When Y3CuSnS7 (space group P6_3) (+3% biaxial strain in (0001), no Poisson relaxation) is calculated with HSE12s, the computed band gap is 2.75 eV.
When α-osmium tetraphosphide is calculated with HSE06@PBE, the computed band gap is 1.24 eV. In experiments on it, the band gap is 0.4 eV (r, CdP4 type, powder, 300 to 500 K, thermal gap, twice the resistivity activation energy, resistivity vs temperature).
We ran DFT-HSE06 on CuIn2 (space group P4/nmm) (on the lattice of AuIn2) and found that its computed band gap is 0.00 eV.
When Hf5Ta3V4 (space group I4mm) is calculated with DFT-HSE06, the computed band gap is 0.00 eV.
We ran MN15 on BeZn3Te2S2 (space group C2) and found that its computed band gap is 4.20 eV.
We ran HISS on Hf5Mo (space group Cmmm) and found that its computed band gap is 0.00 eV.
When Ca6Se3O2 (space group C2/m) (+1% biaxial strain in (001), no Poisson relaxation) is calculated with DFT-r2SCAN, the computed band gap is 0.29 eV.
When Ca2OsO6 (space group P-3) is calculated with DFT-HSE06, the computed band gap is 2.03 eV.